Simulation summary

| compound | space group | case | method | remark | result |
|---|---|---|---|---|---|
| monoclinic IGZO | P2/m | oxygen divacancy (VO–VO), cation-ordered structure, O site coordinated by 2 Ga + 2 Zn (mean distance 1.99 Å) and O site coordinated by 2 Ga + 2 Zn (mean distance 1.99 Å), total magnetic moment 1 μB for q = +1 and 0 μB for q = 0, metastable configuration at q = +1 | r²SCAN + one-dimensional multiphonon theory with HSE06 coupling | one charge is never the lowest (negative U); other routes probably dominate; such values missed their lab check badly, and real capture can be far faster | direct multiphonon capture cross-section at 300 K (electron capture at charge +1) 1.1e-17 cm² |
| silicon-I | - | substitutional Ta dopant (TaSi), total magnetic moment 1 μB for q = 0 and 2 μB for q = -1 | HSE06 + one-dimensional multiphonon theory | other routes probably dominate; such values missed their lab check badly, and real capture can be far faster | direct multiphonon capture cross-section at 300 K (electron capture at charge 0) 4.3e-21 cm²; direct multiphonon capture cross-section at 150 K (electron capture at charge 0) 2.9e-22 cm²; direct multiphonon capture cross-section at 450 K (electron capture at charge 0) 3.7e-20 cm²; direct multiphonon capture coefficient at 300 K (electron capture at charge 0) 9e-14 cm³/s; activation energy of the capture cross-section near 300 K (electron capture at charge 0) 0.13 eV |
| α-quartz SiO2 | P3221 | Sn on Si's site next to a vacancy of O, net spin 1 μB at charge +1 and 0 μB at charge 0 | r²SCAN + one-dimensional multiphonon theory with HSE06 coupling | one charge is never the lowest (negative U); one vibration describes it poorly; from an extrapolated curve; near or past the s-wave limit, so it only shows fast capture; such values missed their lab check badly, and real capture can be far faster | direct multiphonon capture cross-section at 300 K (hole capture at charge 0) 3.8e-17 cm² |
| monoclinic zirconia | - | Te at the O position (TeO), 3-fold Zr-coordinated O site, mean distance 2.09 Å, total magnetic moment 1 μB for q = +1 and 0 μB for q = 0 | r²SCAN + one-dimensional multiphonon theory with HSE06 coupling | it has rearranged away from the named sites; one charge is never the lowest (negative U); from an extrapolated curve; other routes probably dominate; such values missed their lab check badly, and real capture can be far faster | direct multiphonon capture cross-section at 300 K (electron capture at charge +1) 9.2e-18 cm² |
| β-Si3N4 | P63/m | interstitial H, net spin 1 μB at charge 0 and 0 μB at charge -1, in a metastable form at charge -1 | DD-r²SCAN + one-dimensional multiphonon theory with HSE06 coupling | one charge is never the lowest (negative U); one vibration describes it poorly; other routes probably dominate; near or past the s-wave limit, so it only shows fast capture; depends on where the coupling is taken; such values missed their lab check badly, and real capture can be far faster | direct multiphonon capture cross-section at 300 K (hole capture at charge -1) 1.1e-16 cm² |
| wurtzite gallium nitride | P6<sub>3</sub>mc | H–vacancy complex (H<sub>i</sub>–V<sub>Ga</sub>), total magnetic moment 1 μB for q = -1 and 0 μB for q = -2 | DD-r²SCAN + one-dimensional multiphonon theory with HSE06 coupling | from an extrapolated curve; other routes probably dominate; such values missed their lab check badly, and real capture can be far faster | direct multiphonon capture cross-section at 300 K (hole capture at charge -2) 7.8e-21 cm² |
| monoclinic HfO2 | P21/c | Sn on Hf's site next to a vacancy of O, on the O site with 3 Hf neighbours at a mean 2.08 Å, net spin 1 μB at charge -1 and 0 μB at charge -2 | DD-r²SCAN + one-dimensional multiphonon theory with HSE06 coupling | such values missed their lab check badly, and real capture can be far faster | direct multiphonon capture cross-section at 300 K (electron capture at charge -1) 1.1e-16 cm² |
| corundum (alumina) | - | Ir at an interstitial site (Ir<sub>i</sub>), total magnetic moment 1 μB for q = +2 and 0 μB for q = +1 | HSE06 + one-dimensional multiphonon theory | other routes probably dominate; depends on where the coupling is taken; such values missed their lab check badly, and real capture can be far faster | direct multiphonon capture cross-section at 300 K (electron capture at charge +2) 3.5e-18 cm²; direct multiphonon capture cross-section at 150 K (electron capture at charge +2) 1.8e-18 cm²; direct multiphonon capture cross-section at 450 K (electron capture at charge +2) 9e-18 cm²; direct multiphonon capture coefficient at 300 K (electron capture at charge +2) 6.6e-11 cm³/s; activation energy of the capture cross-section near 300 K (electron capture at charge +2) 0.05 eV |
| 4H-SiC | P63mc | Nb on Si's site, on the quasi-cubic site of Si, net spin 0 μB at charge +1 and 1 μB at charge 0 | HISS + one-dimensional multiphonon theory with HSE06 coupling | from an extrapolated curve; other routes probably dominate; depends on where the coupling is taken; such values missed their lab check badly, and real capture can be far faster | direct multiphonon capture cross-section at 300 K (electron capture at charge +1) 2.8e-19 cm² |
| wurtzite aluminum nitride | - | H at an interstitial site (H<sub>i</sub>), total magnetic moment 1 μB for q = 0 and 0 μB for q = -1 | DD-r²SCAN + one-dimensional multiphonon theory with HSE06 coupling | one charge is never the lowest (negative U); other routes probably dominate; such values missed their lab check badly, and real capture can be far faster | direct multiphonon capture cross-section at 300 K (hole capture at charge -1) 4.2e-21 cm² |
| beta-gallium oxide | C2/m | C at the O position (CO), 3-fold Ga-coordinated O site, mean distance 1.87 Å, total magnetic moment 1 μB for q = +1 and 0 μB for q = 0 | DD-r²SCAN + one-dimensional multiphonon theory with HSE06 coupling | one charge is never the lowest (negative U); other routes probably dominate; such values missed their lab check badly, and real capture can be far faster | direct multiphonon capture cross-section at 300 K (electron capture at charge +1) 2e-18 cm² |
| zinc-blende InP | F-43m | Au on In's site, net spin 2 μB at charge 0 and 1 μB at charge -1 | HSE06 + one-dimensional multiphonon theory | the spin is unsure; from an extrapolated curve; other routes probably dominate; such values missed their lab check badly, and real capture can be far faster | direct multiphonon capture cross-section at 300 K (hole capture at charge -1) 7.3e-16 cm²; direct multiphonon capture cross-section at 150 K (hole capture at charge -1) 7.3e-17 cm²; direct multiphonon capture cross-section at 450 K (hole capture at charge -1) 2.7e-15 cm²; direct multiphonon capture coefficient at 300 K (hole capture at charge -1) 1e-08 cm³/s; activation energy of the capture cross-section near 300 K (hole capture at charge -1) 0.09 eV |
| monoclinic ordered Hf<sub>0.5</sub>Zr<sub>0.5</sub>O<sub>2</sub> | Pc | Co at the Hf position (CoHf), total magnetic moment 3 μB for q = -2 and 2 μB for q = -3 | HSE06 + one-dimensional multiphonon theory | other routes probably dominate; such values missed their lab check badly, and real capture can be far faster | direct multiphonon capture cross-section at 300 K (electron capture at charge -2) 8.7e-24 cm²; direct multiphonon capture cross-section at 450 K (electron capture at charge -2) 2.9e-22 cm²; direct multiphonon capture coefficient at 300 K (electron capture at charge -2) 7.6e-17 cm³/s; activation energy of the capture cross-section near 300 K (electron capture at charge -2) 0.26 eV |